RuO4 adsorption complex on clean Ir(111), coverage 0.98 per nm², intact; rev-vdW-DF2 (remark: at best metastable, as a reacted form is lower in r2SCAN+rVV10); shortest bond from adsorbate Ru to surface Ir: 2.59 Å